First-principles data

Crystal	Symmetry	Functional	Remark	Energy of mixing from GaN and BN in the P63mc structure [meV/atom]
Ga3BN4	Cm	GGA-PBEsol	doubtful: the cell and its end members may not have kept one structure	240.5